Calculations on tetragonal BaFeP in P4/nmm, tetragonal with r2SCAN meta-GGA yield a formation enthalpy of -0.67 eV per atom.
Calculations on orthorhombic V7Ru5 in Cmmm, orthorhombic with PET-MAD-S 1.6 (machine-learned potential) yield a formation enthalpy of -0.36 eV per atom.
With HSE06 hybrid DFT, we obtain for orthorhombic Ti5Mo in Cmmm, orthorhombic a formation enthalpy of -0.01 eV per atom.
Calculations on trigonal TaCrGaC in P-3m1, trigonal with HSE06 hybrid DFT (remark: doubtful: it includes the strain energy of another functional's geometry) yield a formation enthalpy of -0.09 eV per atom.
With DFT (PBEsol), we obtain for orthorhombic InGa3AsBiSb2 in Fmm2, orthorhombic a formation enthalpy of -0.08 eV per atom.
Calculations on Sc3Pd2 in P4/mbm with MS1 (remark: doubtful: it includes the strain energy of another functional's geometry) yield a formation enthalpy of -0.77 eV per atom.
Calculations on hexagonal LaZnSi in P-6m2, hexagonal with DFT (PBEsol) yield a formation enthalpy of -0.65 eV per atom.
With DFT-LDA, we obtain for tetragonal CuSn4 in P4/nbm, tetragonal a formation enthalpy of 0.08 eV per atom.
Calculations on Ba3SrCa4Sn4 in Pm with r2SCAN meta-GGA yield a formation enthalpy of -0.82 eV per atom.
With r2SCAN meta-GGA, we obtain for Hf2ZrPd4As4 in I-42m a formation enthalpy of -0.78 eV per atom.
With OFR2, we obtain for trigonal Y3Co2 in P-3m1, trigonal (remark: doubtful: it includes the strain energy of another functional's geometry) a formation enthalpy of -0.05 eV per atom.
Calculations on monoclinic NaZnCdInS4 in Cm, monoclinic with MACE-MPA-0 (machine-learned potential) yield a formation enthalpy of -0.75 eV per atom.
Calculations on monoclinic MnTa2S6 in C2/m, monoclinic with SOGGA (remark: doubtful: it includes the strain energy of another functional's geometry) yield a formation enthalpy of -0.90 eV per atom.
With DFT (PBEsol), we obtain for orthorhombic Pd5Pt3Si in Imm2, orthorhombic a formation enthalpy of -0.21 eV per atom.
Calculations on orthorhombic MgTa2Se2S2 in Pnnm, orthorhombic with SOGGA yield a formation enthalpy of -1.10 eV per atom.
With WC, we obtain for C54 titanium digermanide (remark: doubtful: it includes the strain energy of another functional's geometry) a formation enthalpy of -0.50 eV per atom.
Calculations on a two-dimensional (2D) nanosheet of trigonal ordered In0.5Ga0.5Te in P-3m1, trigonal (1-layer) with rVV10 yield a formation enthalpy of -0.22 eV per atom.
Calculations on orthorhombic Zr4Fe2As3 in Amm2, orthorhombic with PET-OMat-S (machine-learned potential) yield a formation enthalpy of -0.76 eV per atom.
With DFT (PBEsol), we obtain for orthorhombic CoIrAl2O8 in Immm, orthorhombic (remark: doubtful) a formation enthalpy of -1.74 eV per atom.
With WC, we obtain for ramsdellite titanium dioxide (remark: doubtful: it includes the strain energy of another functional's geometry) a formation enthalpy of -3.09 eV per atom. In the lab, TiO2 (phase not stated) shows a formation enthalpy of -224.6 kcal/mol.
Calculations on tetragonal HfTi2C2N in I4mm, tetragonal with DFT (PBEsol) yield a formation enthalpy of -1.24 eV per atom.
With DFT (PBEsol), we obtain for RhPd4Zn5 in P4/mmm a formation enthalpy of -0.55 eV per atom.
Calculations on tetragonal VW8 in I4/mmm, tetragonal with MACE-MPA-0 (machine-learned potential) yield a formation enthalpy of -0.05 eV per atom.
With r2SCAN meta-GGA, we obtain for orthorhombic Fe3Co2Pt4Ni in Pmm2, orthorhombic a formation enthalpy of -0.22 eV per atom.
With N12, we obtain for monoclinic CdGePAs in Cc, monoclinic (remark: doubtful: it includes the strain energy of another functional's geometry) a formation enthalpy of -0.07 eV per atom.
With optB86b-vdW, we obtain for trigonal tin ditelluride (SnTe2) in P-3m1, trigonal a formation enthalpy of -0.15 eV per atom.
Calculations on monoclinic PtTa2Te5Se in Cm, monoclinic with optB88-vdW (remark: doubtful: it includes the strain energy of another functional's geometry) yield a formation enthalpy of -0.37 eV per atom.
With rVV10, we obtain for a sheet of Zr2S3Se in Pmn21 (1 layer) a formation enthalpy of -1.51 eV per atom.
Calculations on MoGaO4 in I41md with optB88-vdW (remark: doubtful: it includes the strain energy of another functional's geometry) yield a formation enthalpy of -2.02 eV per atom.
Calculations on tetragonal NaLi2AgI4 in I-42m, tetragonal with SG4 (remark: doubtful: it includes the strain energy of another functional's geometry) yield a formation enthalpy of -1.01 eV per atom.
With r2SCAN meta-GGA, we obtain for monoclinic Y2IrNi in P2_1/m, monoclinic a formation enthalpy of -0.68 eV per atom.
With DFT (PBEsol), we obtain for tetragonal ordered Co2FeSi0.75Ge0.25 in P4/mmm, tetragonal (remark: doubtful: the cells may differ in a second way, such as a distortion that only some of them made, so their differences needn't come from the stated change) a formation enthalpy of -0.31 eV per atom.